First-principles data

With DFT-r2SCAN, we obtain for IrTi3Zr2 (R-3m) a calculated VBM–CBM gap of 0.00 eV.
Calculations on BiGeO5Y (Pbca) with DFT-HSE06 yield a calculated VBM–CBM gap of 4.85 eV.